Calculated properties

amorphous Fe72Zr13P9Co6
functional: r²SCAN
remark: a learned potential made the glass
density d: 7.30 g cm⁻³

glassy 81HfO2-19Y2O3 (mol%)
functional: r2SCAN+rVV10
remark: a learned potential made the glass
volumetric mass density: 8.214 g cm⁻³
Young's modulus of elasticity: 144.478 GPa
average cation coordination number: 6.538
mean nearest-neighbour bond distance: 2.180 Å
formation energy per atom: -3.790 eV atom⁻¹

glassy Si0.62Sr0.38O0.861N0.506
functional: r2SCAN+rVV10
remark: a learned potential made the glass
volumetric mass density: 3.578 g cm⁻³
Young's modulus of elasticity: 92.799 GPa
average cation coordination number: 5.092
mean nearest-neighbour bond distance: 2.176 Å
formation energy per atom: -2.432 eV atom⁻¹

glassy 62.1SiO2-13K2O-24.9MgO (mol%)
functional: r2SCAN+rVV10
remark: a learned potential made the glass
density d: 2.44 g cm⁻³

glassy Ge18Te72Se10
functional: r2SCAN+rVV10
remark: a learned potential made the glass
volumetric mass density: 5.314 g cm⁻³
Young's modulus of elasticity: 18.940 GPa
average CN: 2.492
mean nearest-neighbour bond distance: 2.682 Å
formation energy per atom: 0.048 eV atom⁻¹

amorphous Hf77Nb23 oxide
functional: r2SCAN+rVV10
remark: a learned potential made the glass
density d: 8.18 g cm⁻³

glassy Si18Ge17S65
functional: a learned potential
volumetric mass density: 2.059 g cm⁻³
number density: 32.421 atoms/nm³
mean coordination number (MCN): 2.675

amorphous Fe52Cr25B23
functional: r²SCAN
remark: a learned potential made the glass
density d: 7.01 g cm⁻³